[optB88-vdW//rev-vdW-DF2] adsorbed Mo(CH2CHCH2)(CO) on Mo(321) (remark: the same calculation in rev-vdW-DF2 missed its lab check): formation energy (against Mo(s), CH4(g), H2O(g) and H2(g)) = 1.77 eV
[r²SCAN+rVV10] Si(110), with one H on each top Si atom, etch step (*Si)(*SiH)2SiH + H2O(g) → (*Si)(*SiH)2Si(OH) + H2(g) (H2O replacing H), 1.25 nm² cell: Si-O distance at the transition state (a bond that the reaction forms) = 1.86 Å, H-H distance at the transition state (a bond that the reaction forms) = 1.16 Å, O-H distance at the transition state (a bond that the reaction breaks) = 1.12 Å, Si-H distance at the transition state (a bond that the reaction breaks) = 1.76 Å, lower bound on the transition state's imaginary frequency = 1163 cm-1
[transition-state theory on rev-vdW-DF2//r²SCAN+rVV10] unpassivated, adsorbate-free Si(001) surface, 2×1, reaction AsH3(g) → AsH2* + H* (dissociative adsorption; AsH2 goes to the Si atom and H to the Sb atom) at the two atoms of one dimer (bare Si and bare Sb), 2.36 nm² cell (remark: r2SCAN+rVV10 missed its lab check on barriers; a barrierless path may exist; a lower path may exist): log10 of the rate of crossing the barrier in s⁻¹ (from the gas at 1 Torr, per free site, 400 °C) = 0.7, log10 of the rate of crossing the barrier in s⁻¹ (from the gas at 1 Torr, per free site, 600 °C) = 1.3, log10 of the rate of crossing the barrier in s⁻¹ (from the gas at 1 Torr, per free site, 800 °C) = 1.7, log10 of the rate of crossing the barrier in s⁻¹ (from the gas at 1 Torr, per free site, 1000 °C) = 2.1
[r²SCAN-D4//PBE0-D3(BJ)] gas-phase reaction HfBr2 → HfBr + Br (remark: not checked against measurements; spin-orbit coupling is treated only roughly; the program warned about an electronic state): bond dissociation enthalpy at 298 K = 466.7 kJ/mol
[DD-PBE0 on HSE06 geometries] InGaZnO4 (P2/m, monoclinic), Ir_{Ga}, Ga and Zn ordered in rows, charge +3, spin 1/2, about Cs symmetry, nucleus: In with 6 O at 2.12 to 2.31 Å, 3.71 Å from the atom with the most spin, mean of 2 alike: net spin on the atom (in its Voronoi cell) = 0.001 electrons
[DFT (r2SCAN)] amorphous In-Ga-Zn-O (In:Ga:Zn = 1:1:4), O atom (bonded to 2 In and 2 Zn; 3.72 Å from the defect) at interstitial H (charge -1; as a hydroxyl; nearest metals Ga at 2.5 Å, Zn at 2.6 Å, Zn at 2.6 Å, In at 2.6 Å and Zn at 2.7 Å) (remark: not checked against measurements; a learned potential made the glass; it may ionize in a larger cell; metals trap two of the electrons, and in HSE06 such forms are almost never as stable as charge +1; without the cell's charged background, about 0.2 eV higher per unit of positive charge; with the core hole its sign may differ): initial-state O 1s binding-energy shift (relative to its element's mean in the defect-free film) = 0.05 eV, initial-state O 1s binding-energy shift (relative to the same atom without the defect) = -0.05 eV
[r²SCAN + defect scattering theory] CoSi2 (Fm-3m, cubic), Zr_{i} (remark: not checked against measurements): residual resistivity in the dilute limit = 6.62 μΩ cm per at.%
[RPBE//r²SCAN+rVV10] amorphous SiO2 (4.1 OH/nm²), etch step (*O)SiF3 + H2O(g) → *OH + SiF3(OH)(g) (H2O breaking the last Si-O back bond; once the site has reacted with 1 HF), at a site where one Si atom starts bonded to F at 1.56, F at 1.57, F at 1.57, O at 1.59 Å, 1.45 nm² cell (remark: not checked against measurements; one patch of a glass that a learned potential made; one site of one small amorphous model; the surface is metastable, as it has a lower form): adsorption energy before reaction (negative if bound) = -0.42 eV, reaction energy (from the separated reactants to the separated products) = -0.11 eV, reaction energy (from the separated reactants to the separated products, at the best site found) = -0.19 eV, reaction energy (from the separated reactants to the adsorbed products, before desorption) = -0.35 eV, desorption energy of the gaseous product = 0.24 eV
[rev-vdW-DF2] substitutional Mg at the Ta site 3.3 Å below the Si-terminated TaSi2(10-12) surface: height of Mg above the clean surface's top atoms = -3.28 Å, displacement of Mg from the lattice site = 0.03 Å, distance from Mg to the nearest Si = 2.62 Å, distance from Mg to the nearest Ta = 3.19 Å, Bader charge of Mg = 1.54 e, largest displacement of a host atom = 0.11 Å
[transition-state theory on r²SCAN+rVV10 with rev-vdW-DF2's prefactor] Au monomer on the bare TiN(111) surface with Ti termination (remark: this method missed its lab check on barriers; the program warned about an electronic state; the slab's magnetism may be an artefact): rate per path of hopping in the easiest direction (25 °C) = 4.8e+09 s⁻¹, rate per path of hopping in the easiest direction (100 °C) = 1.4e+10 s⁻¹, rate per path of hopping in the easiest direction (250 °C) = 4.9e+10 s⁻¹
[ωB97M-V//ωB97X-D3(BJ)] gaseous Co(SiH3)⁻, anion of: (silyl)cobalt (remark: a ground state's spin is unsure): ground-state spin multiplicity = 4
[r²SCAN ΔSCF on r²SCAN+rVV10 geometries] bare Ir(111), surface Ir atom (bonded to 9 Ir, and to Si of the adsorbate; 0.1 Å above the adsorbate-free surface's top heavy atom) beside intact adsorbed SiHCl3, coverage 0.98 per nm² (remark: its lab check passed, but had no case like this; partly dissociated, with a bond stretched by over 18%; at best metastable, as a reacted form is lower): core-level Ir 4f7/2 binding energy (from the Fermi level, calibrated to one measured line) = 60.49 eV, core-level Ir 4f7/2 binding-energy shift (relative to the substrate's own line) = -0.31 eV, initial-state part of the Ir 4f7/2 shift (relative to the substrate's own line) = -0.54 eV, final-state (screening) part of the Ir 4f7/2 shift (relative to the substrate's own line) = 0.23 eV
[PBEsol on r²SCAN geometries] isolated Zn atom dissolved in low-density a-SiO2, charge +2, Fermi level at mid-gap, mean over cells' lowest sites (remark: not checked against measurements; the glass is a bond-switching model): solution energy (against bulk Zn) = 3.28 eV, solution energy (against a free Zn atom) = 1.70 eV
[HSE06 on r²SCAN geometries] amorphous In-Ga-Zn oxide (In:Ga:Zn = 5:1:6), O atom (bonded to 3 In and 1 Zn; to 2 In and 2 Zn without the defect; 2.70 Å from the defect) at interstitial H (charge -1; as a hydroxyl; nearest metals Zn at 2.3 Å, Zn at 2.4 Å, In at 2.7 Å, In at 2.7 Å and In at 3.1 Å) (remark: such values missed their lab check; a learned potential made the glass; metals trap two of the electrons, and in HSE06 such forms are almost never as stable as charge +1; includes a lasting rearrangement of the glass): quadrupole coupling C_Q of ¹⁷O = 2.16 MHz
[rev-vdW-DF2] reaction OH* → H* + O* on Si-terminated tetragonal MoSi2(112) precovered with 14.5 O per nm², 1.24 nm² cell (remark: the layer has a lower arrangement that the search missed; the surface itself rearranges; counts from the reactant's rearranged layer; the top may be too high, as its layer is in a higher form than the reactant's; may include a further rebuilding of the surface): O-H distance in the transition state (breaking bond) = 1.29 Å, magnitude of the transition state's imaginary frequency (rigid slab) = 1377 cm-1, net Bader charge on the adsorbate in the transition state = -1.22 e, zero-point correction to the forward barrier = -0.16 eV
[DFT (r2SCAN)] Ce-substituted InGaZnO4 (R3m, 11.1% of the Ga sublattice, 1.4×10²¹ cm⁻³), crystal with Ga and Zn in separate layers, periodic array of neutral dopants, at the undoped r2SCAN lattice, no spin-orbit coupling (remark: not checked against measurements; dopant states pin the Fermi level, so the carrier count is an estimate): mean energy of the third-lowest majority-spin Ce f level in the conduction band (above the valence band edge) = 4.62 eV, bottom of the third-lowest majority-spin Ce f level in the conduction band (above the valence band edge) = 4.61 eV, top of the third-lowest majority-spin Ce f level in the conduction band (above the valence band edge) = 4.63 eV, filling of the third-lowest majority-spin Ce f level in the conduction band = 0.0 %, share on Ce of the third-lowest majority-spin Ce f level in the conduction band = 97 %
[HSE06 on r²SCAN geometries] diamond-cubic Ge (Fd-3m) with 3.12% of its atoms replaced by Pb (1.4×10²¹ cm⁻³), periodic array of neutral dopants, at the undoped r2SCAN lattice, no spin-orbit coupling, conduction band edge taken at L (remark: not checked against measurements): band velocity relative to the undoped band's (corrected for the array's band folding, conduction band, at the level that one electron per dopant would reach) = 1.01, spectral weight kept by the unfolded band (conduction band, at the level that one electron per dopant would reach) = 96 %, share of the band on Pb (conduction band, at the level that one electron per dopant would reach) = 3.4 %, share of the band on the replaced atom before doping (conduction band, at the level that one electron per dopant would reach) = 3.1 %
[HSE06 on r²SCAN+rVV10 geometries] wurtzite AlN with Sc on 25% of the cation sites, (0001) film at +1% biaxial strain, one quasi-random Al36Sc12N48 cell, lowest unconstrained path found for polarization reversal in 48 formula units: calculated band gap (at the transition state) = 4.04 eV
[CCSD(T)//ωB97X-D3(BJ)] BCl(NCO)⁺ + Cl + 2e⁻ channel in electron ionization of gaseous BCl2(NCO) (remark: not checked against measurements): thermochemical threshold energy at 0 K = 12.01 eV
[HSE06 on r²SCAN geometries] amorphous Ga-Zn oxide (Ga:Zn = 1:1), Ga atom (bonded to 5 O; 3.22 Å from the defect) at an O vacancy holding one H (charge +1; as H on metal; the missing O was bonded to 3 Ga; nearest metals Ga at 1.7 Å, Ga at 2.0 Å, Ga at 2.7 Å, Zn at 3.2 Å and Zn at 3.2 Å) (remark: such values missed their lab check; a learned potential made the glass): quadrupole coupling C_Q of ⁷¹Ga = -19.6 MHz
[DFT (r2SCAN)] magnesium impurity at the CSL Σ5 (310)[001] symmetric tilt boundary in fcc copper, one solute atom per 0.81 nm² (remark: only its sign was checked against measurements): Rice-Wang change in the work of separation per solute atom (negative if embrittling) (solute at its most stable site on either fracture surface) = 0.01 eV, change in the work of separation per area (solute at its most stable site on either fracture surface) = 0.00 J/m²
[PBE0-D3(BJ)] gaseous [ZnCl(OH)]2: dipole moment = 0.01 D, HOMO energy = -8.47 eV, calculated HOMO-LUMO gap = 6.77 eV, zero-point energy = 80.0 kJ/mol, standard entropy at 298 K = 410 J/(mol K), harmonic wavenumber of the strongest infrared band = 522 cm-1
[ωB97M-V/SMD//B3LYP-D4] transition state in the aqueous oxidation of the Ge-Si bond of GeH2(SiH3)-SiH3 (a cluster model of SiGe) by H2O2 with H3O⁺, 3 further explicit waters, etchant at 1 mol/L, its parts already together, one-step oxidation; at this point: Ge-O forms, Si-O forms, Ge-Si breaks, O-O breaks and 2 H transfers (remark: probably too high, as this functional overestimates saddles with a long O-O bond): Ge-Si Wiberg bond order (bond to the leaving group) = 0.71, intrinsic atomic orbital charge on the central Ge = 0.10 e, intrinsic atomic orbital charge on the leaving Si = 0.60 e, Ge-O Wiberg bond order (forming bond) = 0.17
[hybrid DFT (HSE06)] W2B (I4/mcm), r2SCAN structure (remark: the lattice has imaginary phonons at 295 K in one or more functionals): product ρλ of resistivity and mean free path (constant mean free path, along a) = 9.63 ×10⁻¹⁶ Ω m², product ρλ of resistivity and mean free path (constant mean free path, along c) = 7.93 ×10⁻¹⁶ Ω m², product ρλ of resistivity and mean free path (constant mean free path, from the conductivity's mean over directions) = 8.99 ×10⁻¹⁶ Ω m²
[detailed balance with unit sticking on r²SCAN+rVV10//rev-vdW-DF2] atomic I adsorbed on W(110) (remark: the same calculation in rev-vdW-DF2 missed its lab check on binding energies): log10 of the desorption rate constant in s⁻¹ (200 °C) = -26.4, log10 of the desorption rate constant in s⁻¹ (300 °C) = -19.3, log10 of the desorption rate constant in s⁻¹ (400 °C) = -14.4
[HSE06 on r²SCAN geometries] amorphous In-Ga oxide (In:Ga = 1:2), O atom (bonded to 3 Ga at 1.86 to 1.91 Å), defect-free, quenched sample 2 (remark: such values missed their lab check; a learned potential made the glass): quadrupole coupling C_Q of ¹⁷O = 6.85 MHz
[PBEsol on r²SCAN+rVV10 geometries] Ruddlesden-Popper Sr2TiO4 with 2 Sr replaced by La and 2 Ti replaced by Sc per 4 formula units, lowest arrangement found, stress-free, space group Pc, the ideal Ruddlesden-Popper cell's axes a ≤ b (remark: this method missed its lab check): optical permittivity along a = 4.74, optical permittivity along b = 4.74, optical permittivity along c = 4.66
[ωB97M-V//ωB97X-D3(BJ)] gas-phase electron-impact dissociative ionization (ZnBr2)2 + e⁻ → ZnBr2⁺ + ZnBr2 + 2e⁻ (remark: not checked against measurements): thermochemical threshold energy at 0 K = 11.61 eV
[B3LYP-D4/C-PCM] aqueous cleavage of the Zn-O bond of Zn(OH)(H2O)2-OSn(OH)3 (a cluster model of an oxide of In, Ga, Zn or Sn, such as IGZO or ITO) by oxalic acid, 3 further explicit waters, etchant at 1 mol/L, a path on which the metal first binds the new group (remark: this method missed its lab check; the vibrations don't confirm a saddle; the metal has fewer neighbors than in many solids, so may react far more easily than its film; the metal may hold too few waters; ωB97M-V's barriers on metals are below measured ones; forms with a further bridge, which can be much lower, were left out): Gibbs energy rise at 25 °C (between the two points that set ωB97M-V's barrier) = 31.6 kJ/mol
[RPBE] AlN (P63mc), ordered alloy with Sc on 1 of 6 Al sites, wurtzite structure, neutral Al5ScN6 cell of symmetry P31m, in tension along [0001], other stresses relaxed: true tensile stress (at 15% tensile strain) = 30.5 GPa, true tensile stress (at 16.2% tensile strain) = 30.4 GPa, true tensile stress (at 17.5% tensile strain) = 26.1 GPa
[harmonic transition-state theory on rev-vdW-DF2] CH3C(C)CC(CH)CH2(a) → CH2C(C)CC(CH)CH2(a) + H(a) on the Ru(10-15) facet (remark: this method missed its lab check on barriers): log10 of the forward rate constant in s⁻¹ (200 °C) = 9.0, log10 of the forward rate constant in s⁻¹ (300 °C) = 9.6, log10 of the forward rate constant in s⁻¹ (400 °C) = 10.0, log10 of the backward rate constant in s⁻¹ (300 °C, per site at unit coverages) = 6.2
[r²SCAN+rVV10] one Sn atom on free-standing monolayer 1T-HfSe2 with one Se vacancy in the upper face (remark: not checked against measurements; assumes that the spin changes freely): barrier to pass through the sheet from where it lands (from above) = 3.24 eV, barrier to pass through the sheet from where it lands (from below) = 1.95 eV